Crystal  Case  Method  Remark  Result
a bilayer of BiTeI (I-Bi-Te from the bottom) on BiTeI (Te-Bi-I from the bottom) sliding from AbC AbC to AbC BcA stacking  sites lettered from the bottom, anions in capitals  r2SCAN+rVV10  not checked against measurements  lattice constant (fixed at the lone layer's) 4.352 Å; magnitude of the electrostatic potential step across a lone BiTeI layer on this lattice 0.380 V; interlayer binding energy (in AbC AbC stacking) 12.63 meV/Å²; sliding barrier (out of AbC AbC stacking) 17.94 meV per unit cell; sliding barrier per area (out of AbC AbC stacking) 1.094 meV/Å²; sliding barrier (out of AbC BcA stacking) 15.04 meV per unit cell
MoS2 multilayer of 6 layers in the AbA BcB AbA CaC BcB CaC stacking order  atomic planes listed from the bottom, A/B/C for anions and a/b/c for cations  optB86b-vdW  not checked against measurements  lattice constant (fixed at the lone layer's) 3.161 Å; electrostatic potential step (vacuum above minus below) 59.8 mV; out-of-plane 2D polarization (positive upward) 0.529 pC/m
a CuInP2S6-type monolayer of CuInP2Se6  at -2% biaxial strain, relaxed from a polar start, dipole pointing up  DFT-r2SCAN  not checked against measurements  lattice constant 6.318 Å; thickness between its outer atomic planes 3.54 Å; out-of-plane 2D polarization (positive upward) 3.43 pC/m; electrostatic potential step (vacuum above minus below) 0.388 V; mean in-plane 2D stress (positive if tensile) -1.92 N/m
parallel bilayer of CdI2-type ZnCl2 on PtS2 sliding from AbC AbC to AbC BcA stacking  stacking sequence read from the bottom up, capital letters denote anions, lattice-matched by strain  DFT (LDA)  not checked against measurements  lattice constant 3.499 Å; change in the electrostatic potential step (vacuum above minus below) -93.7 mV; switchable 2D polarization (half the magnitude of the change in the vertical dipole per area) 0.415 pC/m; sliding barrier (out of AbC BcA stacking) 13.32 meV per unit cell; sliding barrier per area (out of AbC BcA stacking) 1.256 meV/Å²; sliding barrier (out of AbC AbC stacking) 12.36 meV per unit cell
a bilayer of MoSSe (Se-Mo-S from the bottom) on MoSSe (S-Mo-Se from the bottom) sliding from AbA BcB to AbA CaC stacking  at -2% biaxial strain, sites lettered from the bottom, anions in capitals  DFT (LDA)  not checked against measurements  lattice constant (fixed at the lone layer's with this strain) 3.118 Å; change in the electrostatic potential step (vacuum above minus below) 78.6 mV; switchable 2D polarization (half the magnitude of the change in the vertical dipole per area) 0.348 pC/m; sliding barrier 15.38 meV per unit cell; sliding barrier per area 1.827 meV/Å²; peak interlayer shear stress 518 MPa
bilayer of α-In2Se3-type Al2Te3 (fourfold side up) on α-In2Se3-type Al2Te3 (fourfold side down) sliding from AbBcA BcAaB to AbBcA CaBbC stacking  atomic planes listed from the bottom, A/B/C for anions and a/b/c for cations  DFT (LDA)  not checked against measurements  lattice constant (fixed at the lone layer's) 4.035 Å; peak interlayer shear stress (out of AbBcA BcAaB stacking) 430 MPa
bilayer of H-WSTe (S-W-Te from the bottom) sliding from AbA BcB to AbA CaC stacking  atomic planes listed from the bottom, A/B/C for anions and a/b/c for cations  rev-vdW-DF2  not checked against measurements  lattice constant (fixed at the lone layer's) 3.346 Å
WSSe/WSSe bilayer whose lower layer has its S side up and upper layer its S side down (Se-W-S then S-W-Se from the bottom), sliding from AbA BcB to AbA CaC  under +4% biaxial strain, stacking listed bottom to top, anions in uppercase  DFT (LDA)  not checked against measurements  lattice constant (fixed at the lone layer's with this strain) 3.319 Å; change in the electrostatic potential step (vacuum above minus below) 218.0 mV; switchable 2D polarization (half the magnitude of the change in the vertical dipole per area) 0.965 pC/m; sliding barrier 21.44 meV per unit cell; sliding barrier per area 2.248 meV/Å²; peak interlayer shear stress 601 MPa
PtSSe/PtS2 heterobilayer (PtSSe on top, ordered S-Pt-Se from the bottom) under interlayer sliding from AbC AcB to AbC BaC stacking  stacking sequence read from the bottom up, capital letters denote anions, lattice-matched by strain  DFT (LDA)  not checked against measurements  lattice constant 3.555 Å; change in the electrostatic potential step (vacuum above minus below) -272.7 mV; switchable 2D polarization (half the magnitude of the change in the vertical dipole per area) 1.207 pC/m; sliding barrier (out of AbC AcB stacking) 33.68 meV per unit cell; sliding barrier per area (out of AbC AcB stacking) 3.077 meV/Å²; sliding barrier (out of AbC BaC stacking) 30.39 meV per unit cell
bilayer of ZrSSe (Se-Zr-S from the bottom) on GaSe sliding from AbbA BaC to AbbA CbA stacking  stacking sequence read from the bottom up, capital letters denote anions, lattice-matched by strain  optB86b-vdW  not checked against measurements  lattice constant 3.741 Å; change in the electrostatic potential step (vacuum above minus below) -68.3 mV; switchable 2D polarization (half the magnitude of the change in the vertical dipole per area) 0.302 pC/m
1L CuLaP2S6 (CuInP2S6 prototype)  P down, relaxed from a polar starting geometry  r2SCAN+rVV10  another form is lower than the polar one  lattice constant 6.288 Å